Crystal	Case	Method	Remark	Result
amorphous mixed oxide of indium, gallium and zinc in the atomic proportions 2:2:1	Ga atom (bonded to 5 O at 1.82 to 2.10 Å), defect-free, quenched sample 7	r²SCAN	such values missed their lab check; a learned potential made the glass	⁷¹Ga NMR quadrupolar coupling parameter C_Q 13.4 MHz; electric-field-gradient (EFG) asymmetry η 0.81
amorphous InGaZnO₄ quenched at 3 K/ps	Ga atom (bonded to 4 O; 3.00 Å from the defect) at an O vacancy (charge 0; the missing O was bonded to 1 Ga and 2 Zn; nearest metals Ga at 1.4 Å, Zn at 1.8 Å, Zn at 1.9 Å, Ga at 2.9 Å and Ga at 3.0 Å)	HSE06 on r2SCAN geometries	such values missed their lab check; a learned potential made the glass	⁷¹Ga NMR quadrupolar coupling parameter C_Q 21.3 MHz
amorphous form of Ga₂O₃	Ga atom (bonded to 4 O and 1 H; to 5 O without the defect; 1.92 Å from the defect) at an O vacancy holding two H (charge +2; as one H on metal and a hydroxyl; the missing O was bonded to 3 Ga; nearest metals Ga at 1.8 Å, Ga at 1.9 Å, Ga at 2.2 Å, Ga at 2.8 Å and Ga at 2.9 Å)	r²SCAN	such values missed their lab check; a learned potential made the glass	⁷¹Ga NMR quadrupolar coupling parameter C_Q 8.3 MHz; electric-field-gradient (EFG) asymmetry η 0.20
amorphous In-Ga oxide (In:Ga = 1:1)	Ga atom (bonded to 4 O; 3.45 Å from the defect) at interstitial H (charge +1; as a hydroxyl; nearest metals In at 2.6 Å, In at 2.7 Å, Ga at 2.8 Å, In at 2.8 Å and Ga at 2.9 Å)	r²SCAN	such values missed their lab check; a learned potential made the glass	⁷¹Ga NMR quadrupolar coupling parameter C_Q -6.8 MHz; electric-field-gradient (EFG) asymmetry η 0.83
amorphous mixed oxide of indium, gallium and zinc in the atomic proportions 1:1:2	Ga atom (bonded to 4 O and 1 H; to 4 O without the defect; 1.73 Å from the defect) at an O vacancy holding one H (charge -1; as H on metal; the missing O was bonded to 1 In, 1 Ga and 2 Zn; nearest metals Zn at 2.1 Å, In at 2.3 Å, Zn at 2.3 Å, Ga at 2.5 Å and Ga at 3.4 Å)	r²SCAN	such values missed their lab check; a learned potential made the glass; metals trap two of the electrons, and in HSE06 such forms are almost never as stable as charge +1; includes a lasting rearrangement of the glass	⁷¹Ga NMR quadrupolar coupling parameter C_Q 22.8 MHz; electric-field-gradient (EFG) asymmetry η 0.88
amorphous In-Ga-Zn oxide (In:Ga:Zn = 1:4:1)	Ga atom (bonded to 5 O at 1.86 to 1.98 Å), defect-free, quenched sample 1	r2SCAN with semicore states	such values missed their lab check; a learned potential made the glass	⁷¹Ga NMR quadrupolar coupling parameter C_Q -21.1 MHz
amorphous mixed oxide of indium, gallium and zinc in the atomic proportions 1:3:2	Ga atom (bonded to 4 O; 2.85 Å from the defect) at an O vacancy (charge +2; the missing O was bonded to 3 Ga; nearest metals Ga at 2.3 Å, Ga at 2.6 Å, Ga at 2.8 Å, Ga at 2.8 Å and Zn at 2.9 Å)	LAK on r2SCAN geometries	such values missed their lab check; a learned potential made the glass	⁷¹Ga NMR quadrupolar coupling parameter C_Q -17.8 MHz
a-In-Ga-O (cation ratio In:Ga = 1:5)	Ga atom (bonded to 4 O at 1.82 to 1.88 Å) (the highest in coupling of 3 such), defect-free, quenched sample 1	LAK on r2SCAN geometries	such values missed their lab check; a learned potential made the glass	⁷¹Ga NMR quadrupolar coupling parameter C_Q -9.1 MHz
amorphous mixed oxide of indium, gallium and zinc in the atomic proportions 2:1:1	Ga atom (bonded to 5 O; 3.15 Å from the defect) at an O vacancy holding two H (charge +2; as one H on metal and a hydroxyl; the missing O was bonded to 3 In; nearest metals In at 1.9 Å, In at 2.1 Å, In at 2.3 Å, In at 3.1 Å and Ga at 3.3 Å)	LAK on r2SCAN geometries	such values missed their lab check; a learned potential made the glass	⁷¹Ga NMR quadrupolar coupling parameter C_Q 17.3 MHz
amorphous mixed oxide of indium, gallium and zinc in the atomic proportions 1:2:1	Ga atom (neighbours O at 1.85, 1.88, 1.89 and 1.92 Å; nearest metal Zn at 2.77 Å; 2.91 Å from the defect) at an O vacancy (charge +2; the missing O was bonded to 1 In and 2 Ga; nearest metals In at 1.8 Å, Ga at 2.1 Å, Ga at 2.9 Å, Zn at 3.2 Å and Ga at 3.3 Å)	HSE06 on r2SCAN geometries	such values missed their lab check; a learned potential made the glass	⁷¹Ga NMR quadrupolar coupling parameter C_Q 14.3 MHz; electric-field-gradient (EFG) asymmetry η 0.21
a-Ga-Zn-O (cation ratio Ga:Zn = 5:1)	Ga atom (neighbours O at 1.84, 1.84 and 1.88 Å; H at 1.55 Å; nearest metal Zn at 3.01 Å; 1.55 Å from the defect) at an O vacancy holding one H (charge -1; as H on metal; the missing O was bonded to 2 Ga and 2 Zn; nearest metals Ga at 1.4 Å, Ga at 1.7 Å, Ga at 2.1 Å, Ga at 3.0 Å and Ga at 3.6 Å)	r²SCAN	such values missed their lab check; a learned potential made the glass; metals trap two of the electrons, and in HSE06 such forms are almost never as stable as charge +1; the sign means little, as η is near 1	⁷¹Ga NMR quadrupolar coupling parameter C_Q 20.6 MHz; electric-field-gradient (EFG) asymmetry η 0.91
a-In-Ga-O (cation ratio In:Ga = 2:1)	Ga atom (bonded to 5 O; 2.84 Å from the defect) at interstitial H (charge -1; as a hydroxyl; nearest metals In at 2.4 Å, In at 2.5 Å, In at 2.6 Å, Ga at 2.8 Å and In at 3.1 Å)	HSE06 on r2SCAN geometries	such values missed their lab check; a learned potential made the glass; the structure isn't a minimum in HSE06; it may ionize in a larger cell; metals trap two of the electrons, and in HSE06 such forms are almost never as stable as charge +1	⁷¹Ga NMR quadrupolar coupling parameter C_Q 8.3 MHz